Calculated properties

Formula & Symmetry & Case & Theory & Result & experimental value \\
\hline
α-gallium oxide & - & - & r²SCAN & cell parameter a 4.998 angstrom; lattice parameter c 13.47 angstrom; mass per unit volume 6.407 g/cm3; mean nearest-neighbor separation 1.932 angstrom; shortest Ga nearest-neighbour distance 1.932 angstrom; longest Ga–X distance (X = first-shell neighbor) 2.075 angstrom & a = 4.98, c = 13.49 Å (corundum type), density = 6.4762 g/cm³ (α (corundum), 297 K, X-ray density) \\
Al$_5$InAsSb$_5$ & No. 156 & - & HSE06 & cell parameter a 4.356 angstrom; lattice parameter c 21.31 angstrom; mass per unit volume 4.427 g/cm3; mean nearest-neighbor separation 2.633 angstrom; shortest As nearest-neighbour distance 2.459 angstrom; longest As–X distance (X = first-shell neighbor) 2.661 angstrom & - \\
ordered Sc$_{0.5}$In$_{0.5}$N & No. 141 & at a pressure of 5 GPa & r²SCAN & cell parameter a 4.566 angstrom; lattice parameter c 9.069 angstrom; mass per unit volume 6.596 g/cm3; mean nearest-neighbor separation 2.232 angstrom; shortest In nearest-neighbour distance 2.284 angstrom; longest In–X distance (X = first-shell neighbor) 2.320 angstrom & - \\
AgVZr & No. 129 & - & r²SCAN & cell parameter a 3.088 angstrom; lattice parameter c 11.21 angstrom; mass per unit volume 7.766 g/cm3; mean nearest-neighbor separation 2.758 angstrom; shortest Zr nearest-neighbour distance 2.872 angstrom; longest Zr–X distance (X = first-shell neighbor) 3.137 angstrom & - \\
Y2SbSe & C2/m & - & r²SCAN & cell parameter a 6.012 angstrom; unit-cell edge length b 6.000 angstrom; lattice parameter c 6.002 angstrom; mass per unit volume 5.808 g/cm3; mean nearest-neighbor separation 3.000 angstrom; average nearest-neighbor distance around Se (CN = 6) 3.002 angstrom & - \\
Cu$_2$Si & No. 71 & - & r²SCAN & cell parameter a 2.738 angstrom; unit-cell edge length b 3.537 angstrom; lattice parameter c 7.399 angstrom; mass per unit volume 7.193 g/cm3; mean nearest-neighbor separation 2.463 angstrom & - \\
Y$_2$La$_2$O$_4$TeSe & No. 38 & (001) in-plane biaxial strain of +1% & r²SCAN & cell parameter a 5.678 angstrom; unit-cell edge length b 5.678 angstrom; lattice parameter c 12.60 angstrom; mass per unit volume 5.937 g/cm3; mean nearest-neighbor separation 2.516 angstrom; shortest Y nearest-neighbour distance 2.252 angstrom & - \\
NiRh$_5$ & No. 123 & - & r²SCAN & cell parameter a 2.678 angstrom; lattice parameter c 11.04 angstrom; mass per unit volume 12.01 g/cm3; mean nearest-neighbor separation 2.617 angstrom; average nearest-neighbor distance around Ni (CN = 12) 2.596 angstrom & - \\
AlAu$_2$Mg & No. 123 & - & r²SCAN & cell parameter a 3.170 angstrom; lattice parameter c 6.682 angstrom; mass per unit volume 11.01 g/cm3; mean nearest-neighbor separation 2.758 angstrom & - \\
NaLi2MoF6 & R-3 & +1.5% uniaxial strain along [0001] & HSE06 & cell parameter a 5.293 angstrom; lattice parameter c 15.14 angstrom; mass per unit volume 3.348 g/cm3; mean nearest-neighbor separation 1.935 angstrom; shortest F nearest-neighbour distance 1.875 angstrom; longest F–X distance (X = first-shell neighbor) 2.409 angstrom & - \\
R-niobium pentoxide & No. 12 & under uniaxial strain of -2% in the [010] direction & r²SCAN & cell parameter a 13.04 angstrom; unit-cell edge length b 3.746 angstrom; lattice parameter c 3.989 angstrom; mass per unit volume 4.531 g/cm3; mean nearest-neighbor separation 1.848 angstrom; shortest Nb nearest-neighbour distance 1.775 angstrom & unstrained Nb2O5 (phase not stated): density = 4.55 g/cm³ \\
TaTi5C4Si2 & P3m1 & - & r²SCAN & cell parameter a 3.073 angstrom; lattice parameter c 17.75 angstrom; mass per unit volume 5.997 g/cm3; mean nearest-neighbor separation 2.216 angstrom & - \\
Mo$_3$S$_4$SeTe & No. 8 & at a pressure of 6 GPa & r²SCAN+D3(BJ) & cell parameter a 12.24 angstrom; unit-cell edge length b 3.204 angstrom; lattice parameter c 9.589 angstrom; mass per unit volume 6.431 g/cm3; mean nearest-neighbor separation 2.424 angstrom; shortest Mo nearest-neighbour distance 2.370 angstrom & - \\
AlGaS$_2$Se & No. 8 & (100) in-plane biaxial strain of +1% & r²SCAN & cell parameter a 12.41 angstrom; unit-cell edge length b 3.789 angstrom; lattice parameter c 5.533 angstrom; mass per unit volume 3.384 g/cm3; mean nearest-neighbor separation 2.267 angstrom; shortest Ga nearest-neighbour distance 2.210 angstrom & - \\
AlNbN$_2$ & No. 141 & - & r²SCAN & cell parameter a 4.304 angstrom; lattice parameter c 8.379 angstrom; mass per unit volume 6.329 g/cm3; mean nearest-neighbor separation 1.985 angstrom & - \\
Y$_{10}$PN & No. 10 & (001) in-plane biaxial strain of +2% & r²SCAN & cell parameter a 6.537 angstrom; unit-cell edge length b 3.715 angstrom; lattice parameter c 15.09 angstrom; mass per unit volume 4.281 g/cm3; mean nearest-neighbor separation 3.053 angstrom; shortest Y nearest-neighbour distance 2.461 angstrom & - \\
ZrCaP & No. 129 & - & r²SCAN & cell parameter a 4.135 angstrom; lattice parameter c 7.751 angstrom; mass per unit volume 4.067 g/cm3; mean nearest-neighbor separation 2.900 angstrom & - \\
Rb$_2$TeBr$_4$I$_2$ & No. 87 & - & r²SCAN & cell parameter a 7.789 angstrom; lattice parameter c 11.60 angstrom; mass per unit volume 4.116 g/cm3; mean nearest-neighbor separation 2.978 angstrom & - \\
RhMoTaTi & No. 216 & - & r²SCAN & cell parameter a 6.299 angstrom; mass per unit volume 11.37 g/cm3; mean nearest-neighbor separation 2.727 angstrom & - \\
AlMoW$_2$ & No. 40 & - & r²SCAN & cell parameter a 4.984 angstrom; unit-cell edge length b 7.004 angstrom; lattice parameter c 7.004 angstrom; mass per unit volume 13.33 g/cm3; mean nearest-neighbor separation 2.551 angstrom & - \\
AlBN$_2$ & No. 6 & under uniaxial strain of +2% in the [100] direction & r²SCAN+rVV10 & cell parameter a 3.189 angstrom; unit-cell edge length b 2.782 angstrom; lattice parameter c 4.433 angstrom; mass per unit volume 2.848 g/cm3; mean nearest-neighbor separation 1.528 angstrom; shortest N nearest-neighbour distance 1.369 angstrom & - \\
ordered AgGaSe$_{0.5}$S$_{0.5}$Te & #5 & - & HSE06 & cell parameter a 12.81 angstrom; unit-cell edge length b 6.296 angstrom; lattice parameter c 6.027 angstrom; mass per unit volume 5.551 g/cm3; mean nearest-neighbor separation 2.480 angstrom; cell angle beta (conventional cell) 117.4 ° & - \\
ZrScSi$_2$As$_2$ & No. 99 & - & r²SCAN & cell parameter a 3.610 angstrom; lattice parameter c 8.410 angstrom; mass per unit volume 5.186 g/cm3; mean nearest-neighbor separation 2.674 angstrom & - \\
BaCa3S4 & P4/mmm & - & HSE06 & cell parameter a 4.204 angstrom; lattice parameter c 11.76 angstrom; mass per unit volume 3.083 g/cm3; mean nearest-neighbor separation 2.843 angstrom & - \\
TaHfN$_2$ & No. 164 & - & PBEsol & cell parameter a 2.980 angstrom; lattice parameter c 5.802 angstrom; mass per unit volume 14.42 g/cm3; mean nearest-neighbor separation 2.237 angstrom & - \\
HgZnMgO$_3$ & No. 10 & under uniaxial strain of -1% in the [001] direction & r²SCAN & cell parameter a 5.394 angstrom; unit-cell edge length b 3.125 angstrom; lattice parameter c 8.580 angstrom; mass per unit volume 7.881 g/cm3; mean nearest-neighbor separation 2.045 angstrom; strain averaged over the two transverse directions 0.429 % & - \\
La2STeH2 & P-3m1 & - & r²SCAN & cell parameter a 4.155 angstrom; lattice parameter c 8.229 angstrom; mass per unit volume 5.933 g/cm3; mean nearest-neighbor separation 2.650 angstrom; average nearest-neighbor distance around Te (CN = 12) 3.278 angstrom & - \\
ordered Mg$_{0.5}$Zn$_{0.5}$O & No. 123 & - & r²SCAN & cell parameter a 3.001 angstrom; lattice parameter c 4.234 angstrom; mass per unit volume 5.300 g/cm3; mean nearest-neighbor separation 2.117 angstrom; shortest Zn–X distance (X any atom) 2.117 angstrom & - \\
ZnMg$_5$O$_6$ & No. 123 & (001) in-plane biaxial strain of +2% & r²SCAN & cell parameter a 3.037 angstrom; lattice parameter c 12.46 angstrom; mass per unit volume 4.087 g/cm3; mean nearest-neighbor separation 2.071 angstrom; shortest Zn nearest-neighbour distance 2.101 angstrom; longest Zn–X distance (X = first-shell neighbor) 2.148 angstrom & - \\
CoMg$_4$ & No. 87 & - & r²SCAN & cell parameter a 7.674 angstrom; lattice parameter c 3.117 angstrom; mass per unit volume 2.825 g/cm3; mean nearest-neighbor separation 2.625 angstrom & - \\
In$_2$K$_3$Br$_5$ & No. 139 & - & r²SCAN & cell parameter a 4.676 angstrom; lattice parameter c 33.08 angstrom; mass per unit volume 3.427 g/cm3; mean nearest-neighbor separation 3.300 angstrom & - \\
AlBP$_2$ & No. 115 & at a pressure of 12 GPa & r²SCAN & cell parameter a 3.375 angstrom; lattice parameter c 5.101 angstrom; mass per unit volume 2.851 g/cm3; mean nearest-neighbor separation 2.057 angstrom; shortest B nearest-neighbour distance 1.991 angstrom; longest B–X distance (X = first-shell neighbor) 1.991 angstrom & - \\